First-principles data

At the HSE06 on r2SCAN geometries level, an O atom (bonded to 1 In and 2 Ga; 3.02 Å from the defect) (the higher in coupling of 2 such) at interstitial H (charge +1; as a hydroxyl; nearest metals Ga at 2.5 Å, Ga at 2.6 Å, In at 2.6 Å, Ga at 2.9 Å and Zn at 3.1 Å) in amorphous InGaZnO4 (remark: such values missed their lab check; a learned potential made the glass) shows a quadrupole coupling C_Q of ¹⁷O of 4.85 MHz.